First-principles data

| Compound | Space group | Method | Lowest q = 0 optical phonon frequency ν_opt (minus sign if imaginary) [1/cm] |
|---|---|---|---|
| Ga2RuSc6 | #189 | PBEsol | 83.01 |